Calculated properties

Crystal & Space group & Theory & Calculated band gap [eV] \\
\hline
GaZnFeGe & P2$_{1}$/c & r²SCAN & 0.00 \\
YCoMnF7 & P21/c & r²SCAN+U & 3.48 \\
V$_{2}$SiO$_{4}$ & Fddd & HSE06 & 3.09 \\
CrAl$_{2}$Te$_{4}$ & P$\bar{3}$m1 & r²SCAN & 0.00 \\